Crystal, Symmetry, System, Functional, Lattice strain perpendicular to the (10-10) planes [%]
D024 TiPt3, -, (10-10)-plane biaxial strain: +1%, r2SCAN, -0.807
Cu6Sn, R-3m, (10-10)-plane biaxial strain: +0.75%, r2SCAN, -0.980
WRu4NiAl2, R-3m, (10-10)-plane biaxial strain: +1.2%, r2SCAN, -0.893
In7PAs4Sb2, R3m, (10-10)-plane biaxial strain: +3%, r2SCAN, -2.151
In3GaAsSb3, R3m, (10-10)-plane biaxial strain: +1.6%, PBEsol, -1.228
TiNb3CN3, R3m, (10-10)-plane biaxial strain: -4.5%, r2SCAN, 3.840
Cs2Rb2KCuSb2, R-3m, +2% biaxial strain in the (10-10) plane, HSE06, -1.518
3R-YCuO2, -, (10-10)-plane biaxial strain: -1.2%, HSE06, 0.959